| crystal | symmetry | system | theory | remark | highest zone-center phonon [cm-1] |
|---|---|---|---|---|---|
| ordered BaGe$_{1.5}$Sn$_{0.5}$ | #25 | - | DFT-PBEsol | without LO-TO splitting | 195 |
| CaRhNiGa2 | I-4m2 | - | DFT-HSE06 | without LO-TO splitting | 267 |
| In2 O6 Sn1 Zn1 | #146 | - | DFT-PBEsol | without LO-TO splitting | 609 |
| ordered Ga$_{0.75}$Al$_{0.25}$N | #160 | +0.8% uniaxial deformation along [11-20] | GFN1-xTB (tight binding) | without LO-TO splitting | 526 |
| Hf1 S3 Se3 Zr2 | #1 | - | rVV10 | without LO-TO splitting | 293 |
| BaRh2GaAs | I4mm | +1% biaxial strain in the (100) plane, other dimensions held | DFT-PBEsol | without LO-TO splitting | 261 |
| Br3 Hg1 Li1 | #12 | biaxially strained by +1% in the (001) plane, cell otherwise fixed | rVV10 | without LO-TO splitting | 269 |
| CsK2InCl4 | No. 10 | using the RbK2InCl4 cell parameters | DFT-HSE06 | without LO-TO splitting | 160 |